Q: What does HSE06 give for a pair made of substitutional gallium and a lattice vacancy (Ga_Ge–V_Ge) in diamond-cubic germanium (at the measured lattice, charge -2, spin 1/2, about Cs symmetry, nucleus: Ge with 4 Ge at 2.45 Å, 4.29 Å from the atom with the most spin, mean of 2 alike) (remark: probably depends on the cell's size; sensitive to the k-mesh; the isotropic part lacks core polarization)?
A: The ⁷³Ge hyperfine principal value A_1 (ordered by increasing magnitude) is -2.87 MHz, the germanium-73 hyperfine tensor eigenvalue with the middle absolute value is -2.94 MHz and the principal component of A(⁷³Ge) with the largest absolute value is -6.31 MHz.

Q: What does HSE06 give for a pair made of substitutional germanium on the silicon site and substitutional germanium on the silicon site (Ge_Si–Ge_Si) in beta-silicon nitride (charge -1, spin 1/2, about C1 symmetry, nucleus: Ge with 4 N at 1.87 to 1.93 Å, part of the defect and with the most spin) (remark: this charge is never the stable one; the isotropic part lacks core polarization)?
A: The ⁷³Ge hyperfine principal value A_1 (ordered by increasing magnitude) is -560 MHz, the germanium-73 hyperfine tensor eigenvalue with the middle absolute value is -563 MHz and the principal component of A(⁷³Ge) with the largest absolute value is -595 MHz.